First-principles data

formula & system & functional & remark & result \\
\hline
amorphous In-Zn oxide (In:Zn = 5:1) & Zn atom (bonded to 5 O; to 4 O without the defect; 3.37 Å from the defect) at an O vacancy holding two H (charge 0; as two H on metals; the missing O was bonded to 3 In; nearest metals In at 1.8 Å, In at 2.3 Å, In at 2.4 Å, In at 3.1 Å and In at 3.3 Å) & LAK on r2SCAN geometries & such values missed their lab check; a learned potential made the glass & quadrupole coupling C_Q of ⁶⁷Zn 28.7 MHz \\
amorphous Ga-Zn oxide (Ga:Zn = 1:2) & Zn atom (bonded to 4 O; 3.53 Å from the defect) at an O vacancy (charge 0; the missing O was bonded to 1 Ga and 2 Zn; nearest metals Zn at 1.3 Å, Ga at 1.6 Å, Zn at 1.7 Å, Zn at 3.4 Å and Ga at 3.5 Å) & HSE06 on r2SCAN geometries & such values missed their lab check; a learned potential made the glass & quadrupole coupling C_Q of ⁶⁷Zn 17.6 MHz \\
amorphous In-Zn mixed oxide with a molar In-to-Zn ratio of 1:1 & Zn atom (bonded to 4 O; to 5 O without the defect; 2.46 Å from the defect) at an O vacancy (charge +2; the missing O was bonded to 2 In and 2 Zn; nearest metals In at 2.2 Å, Zn at 2.3 Å, Zn at 2.5 Å, In at 2.7 Å and Zn at 2.9 Å) & r²SCAN & such values missed their lab check; a learned potential made the glass; includes a lasting rearrangement of the glass & quadrupole coupling C_Q of ⁶⁷Zn 40.8 MHz; field-gradient asymmetry η 0.42 \\
amorphous Ga-Zn oxide (Ga:Zn = 1:5) & Zn atom (bonded to 4 O at 1.89 to 1.99 Å), defect-free, quenched sample 4 & LAK on r2SCAN geometries & such values missed their lab check; a learned potential made the glass; the sign means little, as η is near 1 & quadrupole coupling C_Q of ⁶⁷Zn -17.3 MHz \\
amorphous mixed oxide of indium, gallium and zinc in the atomic proportions 3:1:1 & Zn atom (bonded to 4 O; 3.91 Å from the defect) at interstitial H (charge -1; as H on metal; nearest metals In at 1.9 Å, In at 2.2 Å, Ga at 2.8 Å, Zn at 2.9 Å and In at 2.9 Å) & LAK on r2SCAN geometries & such values missed their lab check; a learned potential made the glass; usually not the lowest form at this charge & quadrupole coupling C_Q of ⁶⁷Zn 29.8 MHz \\
amorphous In-Zn mixed oxide with a molar In-to-Zn ratio of 2:1 & Zn atom (bonded to 4 O; 3.85 Å from the defect) at an O vacancy (charge 0; the missing O was bonded to 3 In; nearest metals In at 1.7 Å, In at 2.1 Å, In at 3.4 Å, In at 3.6 Å and In at 3.8 Å) & r²SCAN & such values missed their lab check; a learned potential made the glass; it may ionize in a larger cell & quadrupole coupling C_Q of ⁶⁷Zn 23.5 MHz; field-gradient asymmetry η 0.23 \\
amorphous mixed oxide of indium, gallium and zinc in the atomic proportions 2:1:1 & Zn atom (bonded to 4 O; 3.11 Å from the defect) at an O vacancy with one H 2.6 Å away (charge -1; as H on metal; the missing O was bonded to 2 In and 2 Zn; the metals nearest to the vacant site are Zn at 1.6 Å, In at 1.9 Å, In at 2.1 Å, Zn at 2.5 Å and Zn at 3.5 Å) & LAK on r2SCAN geometries & such values missed their lab check; a learned potential made the glass; metals trap two of the electrons, and in HSE06 such forms are almost never as stable as charge +1 & quadrupole coupling C_Q of ⁶⁷Zn -18.3 MHz \\
amorphous In-Ga-Zn oxide (In:Ga:Zn = 2:1:3) & Zn atom (bonded to 4 O at 1.92 to 2.04 Å), defect-free, quenched sample 6 & LAK on r2SCAN geometries & such values missed their lab check; a learned potential made the glass & quadrupole coupling C_Q of ⁶⁷Zn -17.2 MHz \\
amorphous mixed oxide of indium, gallium and zinc in the atomic proportions 1:1:2 & Zn atom (bonded to 4 O; 3.53 Å from the defect) at an O vacancy (charge +2; the missing O was bonded to 1 Ga and 3 Zn; nearest metals Zn at 1.7 Å, Zn at 2.4 Å, Ga at 2.4 Å, Zn at 3.0 Å and Ga at 3.3 Å) & r²SCAN & such values missed their lab check; a learned potential made the glass; includes a lasting rearrangement of the glass & quadrupole coupling C_Q of ⁶⁷Zn -16.0 MHz; field-gradient asymmetry η 0.84 \\
amorphous mixed oxide of indium, gallium and zinc in the atomic proportions 1:4:1 & Zn atom (bonded to 4 O; 2.55 Å from the defect) at interstitial H (charge -1; as a hydroxyl; nearest metals Zn at 2.4 Å, Ga at 2.5 Å, Zn at 2.6 Å, Ga at 2.6 Å and In at 3.1 Å) & r²SCAN & such values missed their lab check; a learned potential made the glass; metals trap two of the electrons, and in HSE06 such forms are almost never as stable as charge +1; includes a lasting rearrangement of the glass & quadrupole coupling C_Q of ⁶⁷Zn -25.2 MHz; field-gradient asymmetry η 0.73 \\
amorphous In-Zn mixed oxide with a molar In-to-Zn ratio of 1:5 & Zn atom (bonded to 4 O at 1.96 to 2.04 Å) (the lower in coupling of 2 such), no defects, quench #3 & r2SCAN with semicore states & such values missed their lab check; a learned potential made the glass & quadrupole coupling C_Q of ⁶⁷Zn -19.0 MHz \\
amorphous In-Ga-Zn oxide (In:Ga:Zn = 1:3:2) & Zn atom (bonded to 4 O; 3.44 Å from the defect) at an O vacancy holding one H (charge -1; as H on metal; the missing O was bonded to 2 In, 1 Ga and 1 Zn; nearest metals Ga at 2.1 Å, In at 2.2 Å, Zn at 2.2 Å, In at 2.4 Å and Zn at 3.2 Å) & HSE06 on r2SCAN geometries & such values missed their lab check; a learned potential made the glass; it may ionize in a larger cell; metals trap two of the electrons, and in HSE06 such forms are almost never as stable as charge +1 & quadrupole coupling C_Q of ⁶⁷Zn 24.4 MHz \\
amorphous mixed oxide of indium, gallium and zinc in the atomic proportions 1:1:4 & Zn atom (bonded to 5 O; to 4 O without the defect; 3.79 Å from the defect) at an O vacancy with one H 4.2 Å away (charge -1; as H on metal; the missing O was bonded to 1 In and 3 Zn; the metals nearest to the vacant site are Ga at 1.5 Å, In at 1.8 Å, Zn at 2.5 Å, Zn at 2.6 Å and Zn at 3.3 Å) & r²SCAN & such values missed their lab check; a learned potential made the glass; metals trap two of the electrons, and in HSE06 such forms are almost never as stable as charge +1 & quadrupole coupling C_Q of ⁶⁷Zn 15.7 MHz; field-gradient asymmetry η 0.52 \\
amorphous mixed oxide of indium, gallium and zinc in the atomic proportions 3:2:1 & Zn atom (bonded to 4 O; 3.64 Å from the defect) at an O vacancy (charge 0; the missing O was bonded to 1 In, 1 Ga and 1 Zn; nearest metals In at 1.8 Å, Ga at 2.5 Å, Zn at 2.6 Å, Zn at 2.7 Å and In at 3.3 Å) & r²SCAN & such values missed their lab check; a learned potential made the glass; it may ionize in a larger cell; the sign means little, as η is near 1 & quadrupole coupling C_Q of ⁶⁷Zn -18.4 MHz; field-gradient asymmetry η 1 \\
amorphous Ga-Zn mixed oxide with a molar Ga-to-Zn ratio of 5:1 & Zn atom (bonded to 4 O; 3.32 Å from the defect) at an O vacancy holding two H (charge +2; as one H on metal and a hydroxyl; the missing O was bonded to 2 Ga and 1 Zn; nearest metals Ga at 1.8 Å, Ga at 2.1 Å, Zn at 2.5 Å, Ga at 2.9 Å and Ga at 3.1 Å) & LAK on r2SCAN geometries & such values missed their lab check; a learned potential made the glass & quadrupole coupling C_Q of ⁶⁷Zn -24.9 MHz \\
amorphous InGaZnO4 (cooled at 3 K/ps) & Zn atom (neighbours O at 1.93, 2.02, 2.04 and 2.25 Å; H at 1.82 Å; nearest metal In at 2.80 Å; 1.82 Å from the defect) at an O vacancy with one H 2.2 Å away (charge -1; as H on metal; the missing O was bonded to 1 In, 1 Ga and 2 Zn; the metals nearest to the vacant site are Ga at 1.7 Å, Zn at 1.8 Å, Zn at 2.3 Å, In at 2.4 Å and Zn at 2.9 Å) & LAK on r2SCAN geometries & such values missed their lab check; a learned potential made the glass; metals trap two of the electrons, and in HSE06 such forms are almost never as stable as charge +1 & quadrupole coupling C_Q of ⁶⁷Zn -18.9 MHz; field-gradient asymmetry η 0.20 \\
amorphous In-Zn mixed oxide with a molar In-to-Zn ratio of 1:3 & Zn atom (bonded to 4 O at 1.92 to 1.99 Å) (the lower in coupling of 2 such), no defects, quench #6 & r2SCAN with semicore states & such values missed their lab check; a learned potential made the glass; the sign means little, as η is near 1 & quadrupole coupling C_Q of ⁶⁷Zn -9.8 MHz \\
amorphous mixed oxide of indium, gallium and zinc in the atomic proportions 5:1:6 & Zn atom (bonded to 4 O; 3.48 Å from the defect) at an O vacancy holding two H (charge 0; as one H on metal and a hydroxyl; the missing O was bonded to 2 In and 1 Ga; nearest metals Ga at 1.9 Å, In at 2.3 Å, In at 2.5 Å, Zn at 3.2 Å and Zn at 3.8 Å) & LAK on r2SCAN geometries & such values missed their lab check; a learned potential made the glass; it may ionize in a larger cell & quadrupole coupling C_Q of ⁶⁷Zn 22.3 MHz \\
amorphous Ga-Zn mixed oxide with a molar Ga-to-Zn ratio of 2:1 & Zn atom (bonded to 4 O; 2.51 Å from the defect) at interstitial H (charge +1; as a hydroxyl; nearest metals Ga at 2.3 Å, Zn at 2.5 Å, Zn at 2.5 Å, Ga at 2.9 Å and Ga at 3.1 Å) & HSE06 on r2SCAN geometries & such values missed their lab check; a learned potential made the glass & quadrupole coupling C_Q of ⁶⁷Zn 16.2 MHz \\
amorphous In-Zn mixed oxide with a molar In-to-Zn ratio of 1:2 & Zn atom (bonded to 4 O at 1.91 to 2.00 Å), no defects, quench #3 & LAK on r2SCAN geometries & such values missed their lab check; a learned potential made the glass & quadrupole coupling C_Q of ⁶⁷Zn -17.1 MHz \\
amorphous mixed oxide of indium, gallium and zinc in the atomic proportions 1:3:6 & Zn atom (bonded to 4 O; 2.53 Å from the defect) at an O vacancy holding two H (charge +2; as one H on metal and a hydroxyl; the missing O was bonded to 1 Ga and 3 Zn; nearest metals Ga at 1.6 Å, Zn at 2.1 Å, Zn at 2.1 Å, Zn at 2.6 Å and In at 3.4 Å) & LAK on r2SCAN geometries & such values missed their lab check; a learned potential made the glass & quadrupole coupling C_Q of ⁶⁷Zn -28.5 MHz \\
amorphous Ga-Zn mixed oxide with a molar Ga-to-Zn ratio of 1:1 & Zn atom (with a share of the trapped electrons; neighbours O at 2.02, 2.06 and 2.09 Å; nearest metal Ga at 2.52 Å; 1.53 Å from the defect) at an O vacancy (charge 0; the missing O was bonded to 2 Ga and 1 Zn; nearest metals Zn at 1.5 Å, Ga at 1.6 Å, Ga at 2.5 Å, Zn at 3.0 Å and Ga at 3.3 Å) & r²SCAN & such values missed their lab check; a learned potential made the glass & quadrupole coupling C_Q of ⁶⁷Zn -15.4 MHz; field-gradient asymmetry η 0.45 \\
amorphous mixed oxide of indium, gallium and zinc in the atomic proportions 1:2:1 & Zn atom (bonded to 4 O; 2.57 Å from the defect) at interstitial H (charge +1; as a hydroxyl; nearest metals Ga at 2.5 Å, Zn at 2.5 Å, Zn at 2.6 Å, In at 2.8 Å and Ga at 3.0 Å) & HSE06 on r2SCAN geometries & such values missed their lab check; a learned potential made the glass & quadrupole coupling C_Q of ⁶⁷Zn -24.9 MHz \\
amorphous In-Ga-Zn oxide (In:Ga:Zn = 2:3:1) & Zn atom (bonded to 3 O; to 4 O without the defect; 3.59 Å from the defect) at interstitial H (charge -1; as a hydroxyl; nearest metals Ga at 2.3 Å, In at 2.7 Å, In at 2.8 Å, In at 3.1 Å and Ga at 3.2 Å) & HSE06 on r2SCAN geometries & such values missed their lab check; a learned potential made the glass; it may ionize in a larger cell; metals trap two of the electrons, and in HSE06 such forms are almost never as stable as charge +1 & quadrupole coupling C_Q of ⁶⁷Zn 52.4 MHz \\